Q: What does r2SCAN+rVV10 give for an O vacancy near the interface of the (001) face of monoclinic HfO₂ on amorphous SiO₂ (6.0 Å into the amorphous SiO2 from interface 1, total charge 0, reaction: Si-Si + H2O → Si-OH + H-Si) (remark: one path at one site in one model; may include a change elsewhere in the stack; not checked against measurements)?
A: The initial-state energy on the reaction path, measured from the bare neutral site and isolated H₂O is -0.43 eV, the TS energy referenced to the separated reactants, neutral site and gas-phase H₂O is 1.37 eV and the final-state energy relative to the isolated neutral site and gas-phase H₂O is -1.08 eV.

Q: What does HSE give for a regular Si-N bond near the interface of Si3N4 on the polar faces of GaN (1.1 Å into the amorphous Si3N4 from interface 2, the N face, (000-1), of GaN against Si3N4, total charge 0, reaction: Si-N + H2O → Si-OH + H-N) (remark: one path at one site in one model; the bonds that change differ from those named; an end point may not be fully relaxed; may include a change elsewhere in the stack; not checked against measurements)?
A: The initial-state energy on the reaction path, measured from the bare neutral site and isolated H₂O is 0.05 eV.

Task: estimate the r²SCAN result for normal Zn-O bond near the interface of a-Al₂O₃ on a-InGa₃Zn₂O₈ (1.6 Å into the amorphous InGa3Zn2O8 from interface 1, total charge 0, reaction: Zn-O + H2O → Zn-OH + H-O) (remark: one path at one site in one model; the bonds that change differ from those named; not checked against measurements).
Answer: initial-state energy on the reaction path, measured from the bare neutral site and isolated H₂O -0.56 eV, TS energy referenced to the separated reactants, neutral site and gas-phase H₂O 0.24 eV and final-state energy relative to the isolated neutral site and gas-phase H₂O -0.26 eV

Q: What does HSE give for a regular Si-O bond near the interface of SiO2 on Si(001) (0.7 Å into the amorphous SiO2 from interface 1, total charge 0, reaction: among the atoms of Si-O + H2O, a step that breaks O-H and forms Si-O and O-H) (remark: one path at one site in one model; the reactants have a lower arrangement; not checked against measurements)?
A: The initial-state energy on the reaction path, measured from the bare neutral site and isolated H₂O is 0.44 eV.

Q: What does r2SCAN+rVV10 give for an unbroken, regular Zn-O bond in the vicinity of the a-SiO₂-on-a-InGaZnO₄ interface (model no. 2) (0.1 Å into the amorphous SiO2 from interface 1, total charge 0, reaction: Zn-O + H2O → Zn-OH + H-O) (remark: one path at one site in one model; the start is hardly a minimum; not checked against measurements)?
A: The initial-state energy on the reaction path, measured from the bare neutral site and isolated H₂O is 0.19 eV.

Q: What does HSE give for normal Al-O bond near the interface of a-Al₂O₃ on a-SiO₂ (0.6 Å into the amorphous Al2O3 from interface 1, total charge 0, reaction: Al-O + H2O → Al-OH + H-O) (remark: one path at one site in one model; the bonds that change differ from those named; an end point may not be fully relaxed; not checked against measurements)?
A: The initial-state energy on the reaction path, measured from the bare neutral site and isolated H₂O is -0.97 eV.

Q: What does r²SCAN give for a regular C-C bond near the interface of SiO2 on the polar faces of 4H-SiC (model 4) (1.1 Å into the 4H-SiC from interface 1, the Si face, (0001), of 4H-SiC against SiO2, total charge 0, reaction: C-C + H2O → C-OH + H-C) (remark: one path at one site in one model; not checked against measurements)?
A: The initial-state energy on the reaction path, measured from the bare neutral site and isolated H₂O is 0.02 eV, the TS energy referenced to the separated reactants, neutral site and gas-phase H₂O is 3.38 eV and the final-state energy relative to the isolated neutral site and gas-phase H₂O is 1.68 eV.

Task: estimate the r2SCAN+rVV10 result for a normal Ge-Ge bond near the interface between nitrided GeO₂ and Ge(001) (1.1 Å into the Ge from interface 2, total charge 0, reaction: among the atoms of Ge-Ge + H2O, a step that breaks Ge-Ge and O-H and forms Ge-H and Ge-H) (remark: one path at one site in one model; not checked against measurements).
Answer: initial-state energy on the reaction path, measured from the bare neutral site and isolated H₂O -0.29 eV and final-state energy relative to the isolated neutral site and gas-phase H₂O 0.63 eV